DFT results

With DFT-PBEsol, we obtain for trigonal GaPbIO6 (P312) (biaxially strained by +0.5% in the (0001) plane) (remark: without LO-TO splitting) a highest zone-center phonon of 662 cm⁻¹.
Calculations on tetragonal K2PF5 (I4mm) with HSE06+BSE yield a binding energy of the lowest direct exciton of 2.526 eV, an energy of the lowest bright exciton of 4.009 eV and a refractive index at 589 nm with excitons of 1.605.
With DFT-PBEsol, we obtain for tetragonal Al4PAs2Sb (P-42m) a lowest optical phonon at the zone centre (negative if imaginary) of 79.65 cm⁻¹, a mean lattice thermal conductivity at 300 K of 33.59 W/(m K), a lattice thermal conductivity across the c axis at 300 K of 33.01 W/(m K), a lattice thermal conductivity along the c axis at 300 K of 34.74 W/(m K) and a mean lattice thermal conductivity at 300 K with a single isotope of each element of 34.15 W/(m K).
With HISS+SOC, we obtain for tetragonal Hf3Ru2Pd (P4/mmm) a density of states within about 0.2 eV of the Fermi level of 0.445 states/eV per atom.
Calculations on monoclinic Lu2BiAsO8 (C2) (+2.4% equibiaxial strain in (001), other strain components zero) with HSE12 yield a theoretical band gap of 3.4 eV.
With DFT-PBEsol, we obtain for orthorhombic Sc2HfO2 (Immm) a formation energy of -2.3 eV per atom.
With DFT-PBEsol, we obtain for CsPdI3 (C2/m) a volume of 42 Å³ per atom.
With PET-OMat-S (machine-learned potential), we obtain for orthorhombic CaNb2O5 (Pmmn) a lowest optical phonon at the zone centre (negative if imaginary) of -72.26 cm⁻¹.
Calculations on orthorhombic ordered Sn0.25Si0.75 (Imm2) (-0.8% uniaxial strain parallel to [001]) with M08-HX yield a theoretical smallest direct gap of 2.751 eV.
Calculations on LuAgF4 (P4/mmm) with DFT-r2SCAN yield a median energy of the optical transitions of 12.22 eV.
With PET-MAD-S 1.6 (machine-learned potential), we obtain for moissanite-6H (silicon carbide) (biaxially strained by -1% in the (10-10) plane) an energy relative to the unstrained cell of 3.323 meV/atom and a mean in-plane stress, positive in tension of -5.217 GPa.
Calculations on hexagonal Ca2NI (P63/mmc) (at 1 gigapascals) with HISS yield a theoretical smallest direct gap of 4.057 eV.